DFT results

When cubic PtBe5 in F-43m is calculated with HSE06, the electronic permittivity is 18.1, the refractive index is 4.26, the birefringence is 0.000, the reflectance below the gap is 0.384 and the electronic polarisability is 10.8 Å³ per formula unit.
We ran r2SCAN on α-lanthanum disulfide in P21/c and found that its electronic permittivity is 7.59, its ionic permittivity is 11.4, its refractive index is 2.75, its birefringence is 0.284, its reflectance below the gap is 0.218 and its electronic polarisability is 11.5 Å³ per formula unit.